Simulation summary

C2H9N5O7 [P-1]
functional: r2SCAN+rVV10
stiffness coefficient c11: 37.4 GPa
stiffness coefficient c12: 25.0 GPa
stiffness coefficient c13: 20.2 GPa
stiffness coefficient c22: 42.6 GPa
stiffness coefficient c23: 24.5 GPa
stiffness coefficient c33: 54.4 GPa

Pt2In2O7 [Fd-3m]
functional: DFT (r2SCAN)
stiffness coefficient c11: 379 GPa
stiffness coefficient c12: 144 GPa
stiffness coefficient c44: 105 GPa

AgSnTeSe [R-3m]
functional: r2SCAN+rVV10
stiffness coefficient c11: 69.5 GPa
stiffness coefficient c12: 39.3 GPa
stiffness coefficient c13: 22.1 GPa
stiffness coefficient c33: 53.9 GPa
stiffness coefficient c44: 13.2 GPa
stiffness coefficient c14: -1.9 GPa

Ti2WNi [P4/mmm]
functional: DFT (r2SCAN)
stiffness coefficient c11: 252 GPa
stiffness coefficient c12: 182 GPa
stiffness coefficient c13: 122 GPa
stiffness coefficient c33: 277 GPa
stiffness coefficient c44: 59.4 GPa
stiffness coefficient c66: 61.1 GPa